{"formula": "Mg segregated at the Σ9 (221)[1-10] symmetric tilt grain boundary in fcc Cu", "case": "one solute atom per 0.77 nm²", "xc": "DFT (PBEsol)", "remark": "the same calculation in r2SCAN missed its lab check", "E_seg,min (from a bulk Cu substitutional site, negative if bound) [eV]": -0.36}